- aqueous Si–N bond cleavage in Si(NH2)2F-NH2 (Si3N4 cluster model) by H2O with the assistance of H3PO4, plus 3 explicit H2O, etchant conc. 1 M, proceeding associatively: PBE0-D3(BJ)/SMD//B3LYP-D4 (remark: this method missed its lab check; another of the molecules may react from a side branch more easily; ωB97M-V's Si-N barriers are far below those from measured etch rates) Gibbs energy barrier at 25 °C (largest rise from the reactants or any minimum reached first) 51.0 kJ/mol, log10 of the Eyring rate per bond in s⁻¹ (25 °C, 1 mol/L of etchant) 3.9
- cleavage of the Ti–O bond by H3PO4 in water for the TiF3-OTi(OH)3 cluster model of TiO2, with 3 more explicit water molecules and 1 mol dm⁻³ etchant, entering group attaches to the metal first, not the most favourable route found: PBE0-D3(BJ)/SMD//B3LYP-D4 (remark: this method missed its lab check; the metal has fewer neighbors than in many solids, so may react far more easily than its film; the metal may hold too few waters; ωB97M-V's barriers on metals are below measured ones; forms with a further bridge, which can be much lower, were left out) Gibbs energy barrier at 25 °C (largest rise from the reactants or any minimum reached first) 55.1 kJ/mol
- wet-chemical step in which aqueous OH⁻ breaks the Si-Cl bond on post-halogen-etch silicon (modeled as the cluster Si(SiH3)3-Cl), no further explicit waters, etchant at 1 mol/L, direct path with no adduct: DLPNO-CCSD(T)/CBS//B3LYP-D4 plus ωB97M-V/SMD solvation (remark: this method missed its lab check; rough, as its top isn't a saddle; with so few waters the barrier may be far off) Gibbs energy barrier at 25 °C (largest rise from the reactants or any minimum reached first) 23.3 kJ/mol, log10 of the Eyring rate per bond in s⁻¹ (25 °C, 1 mol/L of etchant) 8.7
- aqueous oxidation of the Si-Si bond of SiH2(NH2)-SiH3 (a cluster model of silicon-rich nitride) by HO2⁻, 3 additional explicit waters, etchant concentration 1 mol L⁻¹, via a stepwise oxidation mechanism, not the lowest route located: ωB97M-V/SMD//B3LYP-D4 (remark: this method missed its lab check) Gibbs energy barrier at 25 °C (largest rise from the reactants or any minimum reached first) 46.8 kJ/mol
- Si–Sn bond oxidation in SiH2(OH)-SnH3 (SiGeSn cluster model) by aqueous H2O2, 3 additional explicit waters, etchant concentration 1 mol L⁻¹, via a stepwise oxidation mechanism, not the lowest route located: PBE0-D3(BJ)/SMD//B3LYP-D4 (remark: this method missed its lab check) Gibbs energy barrier at 25 °C (largest rise from the reactants or any minimum reached first) 73.6 kJ/mol
- the aqueous cleavage of the Zr-O bond of ZrF3-OZr(OH)3 (a cluster model of ZrO2) by H2O2 (keeping its O-O bond), 3 further explicit waters, etchant at 1 mol/L, an alternative to the lowest path found, a path on which the metal first binds the new group: ωB97M-V/C-PCM//B3LYP-D4 (remark: this method missed its lab check; the metal has fewer neighbors than in many solids, so may react far more easily than its film; the metal may hold too few waters; ωB97M-V's barriers on metals are below measured ones; forms with a further bridge, which can be much lower, were left out) Gibbs energy barrier at 25 °C (largest rise from the reactants or any minimum reached first) 64.0 kJ/mol
- hydrolysis of the In–Sb bond in the InSb cluster model In(OH)2(H2O)-SbH2 by H2O in aqueous solution, 3 further explicit waters, in pure water, an alternative to the lowest path found, hydrolysis: ωB97M-V/C-PCM//B3LYP-D4 (remark: this method missed its lab check; rough, as a constrained structure stands in for a saddle; the metal has fewer neighbors than in many solids, so may react far more easily than its film; the metal may hold too few waters; ωB97M-V's barriers on metals are below measured ones) Gibbs energy barrier at 25 °C (largest rise from the reactants or any minimum reached first) 149.4 kJ/mol
- cleavage of the Si–N bond by aqueous H2PO4⁻ in the Si(CH3)(OH)2-NHSiH3 cluster model of SiCN, plus 3 explicit H2O, etchant conc. 1 M, proceeding associatively: r²SCAN-D4/SMD//B3LYP-D4 (remark: this method missed its lab check; ωB97M-V's Si-N barriers are far below those from measured etch rates) Gibbs energy barrier at 25 °C (largest rise from the reactants or any minimum reached first) 56.5 kJ/mol, log10 of the Eyring rate per bond in s⁻¹ (25 °C, 1 mol/L of etchant) 2.9
- aqueous cleavage of the B-O bond of BF2-OSi(OH)3 (a cluster model of borosilicate glass) by OH⁻ with N(CH3)4⁺, 1 M pre-complexed etchant, +3 explicit H2O, associative route: ωB97M-V/SMD//B3LYP-D4 (remark: this method missed its lab check) Gibbs energy barrier at 25 °C (largest rise from the reactants or any minimum reached first) 101.9 kJ/mol, log10 of the Eyring rate per bond in s⁻¹ (25 °C, 1 mol/L of preassociated etchant) -5.1
- the aqueous cleavage of the Si-N bond of SiF3-NHCH3 (a cluster model of SiCN) by OH⁻, 3 further explicit waters, etchant at 1 mol/L, associative path: DLPNO-CCSD(T)/CBS//B3LYP-D4 plus ωB97M-V/SMD solvation (remark: this method missed its lab check; ωB97M-V's Si-N barriers are far below those from measured etch rates) Gibbs energy barrier at 25 °C (largest rise from the reactants or any minimum reached first) 44.0 kJ/mol, log10 of the Eyring rate per bond in s⁻¹ (25 °C, 1 mol/L of etchant) 5.1
- HF/HCl-driven aqueous cleavage of the Si-O bond in the SiO_xN_y model cluster Si(NH2)2(OH)-OSiH3, 1 M pre-complexed etchant, +3 explicit H2O, associative route: LC-ωPBE-D3(BJ)/SMD//B3LYP-D4 (remark: this method missed its lab check; probably overstates the barrier, as another protonated group would leave first; another path, with a much lower barrier, may be taken instead) Gibbs energy barrier at 25 °C (largest rise from the reactants or any minimum reached first) 33.7 kJ/mol, log10 of the Eyring rate per bond in s⁻¹ (25 °C, 1 mol/L of preassociated etchant) 6.9
- cleavage of the Mo–O bond by H3PO4 in water for the MoO2(OH)-OMoO2OH cluster model of MoO3, with 2 more explicit water molecules and 1 mol dm⁻³ etchant, entering group attaches to the metal first, not the most favourable route found: ωB97M-V/SMD//B3LYP-D4 (remark: this method missed its lab check; the metal has fewer neighbors than in many solids, so may react far more easily than its film; the metal may hold too few waters; ωB97M-V's barriers on metals are below measured ones; forms with a further bridge, which can be much lower, were left out) Gibbs energy barrier at 25 °C (largest rise from the reactants or any minimum reached first) 53.9 kJ/mol
- Si–Si scission by NH2O⁻(aq) at SiF-Si in a Si(111) cluster model (corner site, H-terminated Si10 cage), explicit solvation by 3 further H2O, 1 mol dm⁻³ etchant, associative mechanism as an alternative to the lowest route found: ωB97M-V/SMD//B3LYP-D4 (remark: this method missed its lab check; rough, as a constrained structure stands in for a saddle) Gibbs energy barrier at 25 °C (largest rise from the reactants or any minimum reached first) 52.0 kJ/mol
- oxidative attack of aqueous H2SO5 on the Si–C bond of the Si(OH)F2-CH3 cluster used to model a low-κ organosilicate, 3 extra waters included explicitly, relative to the preassociated etchant at 1 M, multistep oxidation path: PBE0-D3(BJ)/SMD//B3LYP-D4 (remark: this method missed its lab check; B3LYP-D4 and ωB97M-V disagree, so the saddle may be misplaced) Gibbs energy barrier at 25 °C (largest rise from the reactants or any minimum reached first) 123.2 kJ/mol, log10 of the Eyring rate per bond in s⁻¹ (25 °C, 1 mol/L of preassociated etchant) -8.8
- aqueous Si–N bond cleavage in SiF3-NHSi(NH2)3 (Si3N4 cluster model) by H2O with the assistance of H3PO4, explicit solvation by 3 further H2O, 1 mol dm⁻³ etchant, associative mechanism as an alternative to the lowest route found: ωB97M-V/SMD//B3LYP-D4 (remark: this method missed its lab check; ωB97M-V's Si-N barriers are far below those from measured etch rates) Gibbs energy barrier at 25 °C (largest rise from the reactants or any minimum reached first) 20.9 kJ/mol
- the aqueous cleavage of the Zr-O bond of Zr(OH)3-OZr(OH)3 (a cluster model of ZrO2) by water, no further explicit waters, etchant at 1 mol/L, hydrolysis: PBE0-D3(BJ)/SMD//B3LYP-D4 (remark: this method missed its lab check; the metal has fewer neighbors than in many solids, so may react far more easily than its film; the metal may hold too few waters; ωB97M-V's barriers on metals are below measured ones; forms with a further bridge, which can be much lower, were left out) Gibbs energy barrier at 25 °C (largest rise from the reactants or any minimum reached first) 52.9 kJ/mol, log10 of the Eyring rate per bond in s⁻¹ (25 °C, in pure water) 3.5
- the aqueous cleavage of the Zr-O bond of Zr(OH)3-OZr(OH)3 (a cluster model of ZrO2) by H2O2 (keeping its O-O bond), 3 further explicit waters, etchant at 1 mol/L, an alternative to the lowest path found, a path on which the metal first binds the new group: PBE0-D3(BJ)/SMD//B3LYP-D4 (remark: this method missed its lab check; the metal has fewer neighbors than in many solids, so may react far more easily than its film; the metal may hold too few waters; ωB97M-V's barriers on metals are below measured ones; forms with a further bridge, which can be much lower, were left out) Gibbs energy barrier at 25 °C (largest rise from the reactants or any minimum reached first) 49.2 kJ/mol
- Si–Ge bond oxidation in SiH(OH)2-GeH3 (SiGe cluster model) by aqueous H2O2, 3 additional explicit waters, etchant concentration 1 mol L⁻¹, via a stepwise oxidation mechanism, not the lowest route located: LC-ωPBE-D3(BJ)/SMD//B3LYP-D4 (remark: this method missed its lab check; ωB97M-V's barriers for Ge and SiGe are far above those from measured etch rates) Gibbs energy barrier at 25 °C (largest rise from the reactants or any minimum reached first) 122.0 kJ/mol
- the aqueous cleavage of the Si-N bond of Si(NH2)2(OH)-NHSiH3 (a cluster model of silicon nitride) by H3PO4, 3 further explicit waters, etchant at 1 mol/L, associative path: r²SCAN-D4/SMD//B3LYP-D4 (remark: this method missed its lab check; probably overstates the barrier, as another protonated group would leave first; ωB97M-V's Si-N barriers are far below those from measured etch rates) Gibbs energy barrier at 25 °C (largest rise from the reactants or any minimum reached first) 47.2 kJ/mol
- aqueous Si–N bond cleavage in Si(NHSiH3)(NH2)2-NH2 (Si3N4 cluster model) by H2O with the assistance of NH3, explicit solvation by 3 further H2O, 1 mol dm⁻³ etchant, associative mechanism as an alternative to the lowest route found: ωB97M-V/C-PCM//B3LYP-D4 (remark: this method missed its lab check; ωB97M-V's Si-N barriers are far below those from measured etch rates) Gibbs energy barrier at 25 °C (largest rise from the reactants or any minimum reached first) 78.6 kJ/mol
- cleavage of the Si-N bond in Si(NHSiH3)F2-NHSiH3 (Si3N4 cluster model) by aqueous HF in the presence of HCl, 3 additional explicit water molecules, 1 M preassociated etchant, alternative associative pathway, not the lowest path found: LC-ωPBE-D3(BJ)/SMD//B3LYP-D4 (remark: this method missed its lab check; ωB97M-V's Si-N barriers are far below those from measured etch rates) Gibbs energy barrier at 25 °C (largest rise from the reactants or any minimum reached first) 61.1 kJ/mol
- aqueous oxidation of the Si-Sb bond of Si(OH)3-SbH2 (a cluster model of antimony-doped silicon) by peracetic acid, +3 explicit H2O, 1 M etchant, 1-step oxidation: r²SCAN-D4/SMD//B3LYP-D4 (remark: this method missed its lab check) Gibbs energy barrier at 25 °C (largest rise from the reactants or any minimum reached first) 55.3 kJ/mol, log10 of the Eyring rate per bond in s⁻¹ (25 °C, 1 mol/L of etchant) 3.1
- H3PO4-mediated Si–N bond breaking with H3O⁺ participation in the Si(NHSiH3)(NH2)2-NH2 cluster model of SiN_x in aqueous media, 3 additional explicit water molecules, 1 M preassociated etchant, alternative associative pathway, not the lowest path found: ωB97M-V/C-PCM//B3LYP-D4 (remark: this method missed its lab check; ωB97M-V's Si-N barriers are far below those from measured etch rates) Gibbs energy barrier at 25 °C (largest rise from the reactants or any minimum reached first) 33.9 kJ/mol
- aqueous cleavage of the Si-O bond of Si(OH)3-OAs(OH)2 (a cluster model of arsenic-doped oxide) by water (helped by NH3), explicit solvation by 3 further H2O, 1 mol dm⁻³ etchant, associative mechanism as an alternative to the lowest route found: LC-ωPBE-D3(BJ)/SMD//B3LYP-D4 (remark: this method missed its lab check) Gibbs energy barrier at 25 °C (largest rise from the reactants or any minimum reached first) 67.0 kJ/mol
- aqueous acid attack by H3O⁺ on cluster-modeled SiGe (SiH3-GeH3) with hydrolytic Si-Ge bond rupture, direct reaction in 1 M etchant without forming an adduct, 3 extra explicit solvent waters: DLPNO-CCSD(T)/CBS//B3LYP-D4 plus ωB97M-V/SMD solvation (remark: this method missed its lab check; probably too high, as the hydronium must stay beside the bond; ωB97M-V's barriers for Ge and SiGe are far above those from measured etch rates) Gibbs energy barrier at 25 °C (largest rise from the reactants or any minimum reached first) 171.4 kJ/mol, log10 of the Eyring rate per bond in s⁻¹ (25 °C, 1 mol/L of etchant) -17.2
- aqueous wet-etch step in which two HF together break the W-O bond of the WO3 model WO2(OH)-OWO2OH, 3 additional explicit water molecules, 1 M pre-associated etchant, alternative to the lowest pathway found, incoming group binds to the metal first: ωB97M-V/C-PCM//B3LYP-D4 (remark: this method missed its lab check; rough, as a constrained structure stands in for a saddle; the metal has fewer neighbors than in many solids, so may react far more easily than its film; the metal may hold too few waters; ωB97M-V's barriers on metals are below measured ones; forms with a further bridge, which can be much lower, were left out) Gibbs energy barrier at 25 °C (largest rise from the reactants or any minimum reached first) 61.5 kJ/mol
- cleavage of the Si–N bond by aqueous OH⁻ in the SiF3-N(CH3)SiH3 cluster model of SiCN, plus 3 explicit H2O, etchant conc. 1 M, proceeding associatively: ωB97M-V/SMD//B3LYP-D4 (remark: this method missed its lab check; ωB97M-V's Si-N barriers are far below those from measured etch rates) Gibbs energy barrier at 25 °C (largest rise from the reactants or any minimum reached first) 49.0 kJ/mol, log10 of the Eyring rate per bond in s⁻¹ (25 °C, 1 mol/L of etchant) 4.2
- the aqueous cleavage of the Ge-O bond of Ge(OH)3-OSiH3 (a cluster model of SiGe's oxide) by oxalic acid, 3 further explicit waters, etchant at 1 mol/L, associative path: PBE0-D3(BJ)/SMD//B3LYP-D4 (remark: this method missed its lab check) Gibbs energy barrier at 25 °C (largest rise from the reactants or any minimum reached first) 52.2 kJ/mol, log10 of the Eyring rate per bond in s⁻¹ (25 °C, 1 mol/L of etchant) 3.7
- aqueous cleavage of the Si-H bond of SiH3-H by F⁻ with NH4⁺, 1 M pre-complexed etchant, +3 explicit H2O, associative route: PBE0-D3(BJ)/SMD//B3LYP-D4 (remark: this method missed its lab check) Gibbs energy barrier at 25 °C (largest rise from the reactants or any minimum reached first) 80.8 kJ/mol, log10 of the Eyring rate per bond in s⁻¹ (25 °C, 1 mol/L of preassociated etchant) -1.4
- silicon–oxygen bond rupture in a cluster model of P2O5–SiO2 glass, Si(OH)3-OPO(OH)2, on reaction with the H2F3⁻ anion in aqueous media, plus 3 explicit H2O, etchant conc. 1 M, proceeding associatively: ωB97M-V/SMD//B3LYP-D4 (remark: this method missed its lab check) Gibbs energy barrier at 25 °C (largest rise from the reactants or any minimum reached first) 37.1 kJ/mol, log10 of the Eyring rate per bond in s⁻¹ (25 °C, 1 mol/L of etchant) 6.3
- Si–N bond cleavage by F⁻ in the silicon nitride cluster model Si(OH)3-NHSi(NH2)3 in aqueous solution, plus 3 explicit H2O, etchant conc. 1 M, proceeding associatively: r²SCAN-D4/SMD//B3LYP-D4 (remark: this method missed its lab check; ωB97M-V's Si-N barriers are far below those from measured etch rates) Gibbs energy barrier at 25 °C (largest rise from the reactants or any minimum reached first) 59.9 kJ/mol, log10 of the Eyring rate per bond in s⁻¹ (25 °C, 1 mol/L of etchant) 2.3
- the aqueous cleavage of the Si-N bond of SiF3-NHSiH3 (a cluster model of silicon nitride) by OH⁻, 6 further explicit waters, etchant at 1 mol/L, associative path: LC-ωPBE-D3(BJ)/SMD//B3LYP-D4 (remark: this method missed its lab check; ωB97M-V's Si-N barriers are far below those from measured etch rates) Gibbs energy barrier at 25 °C (largest rise from the reactants or any minimum reached first) 53.3 kJ/mol, log10 of the Eyring rate per bond in s⁻¹ (25 °C, 1 mol/L of etchant) 3.5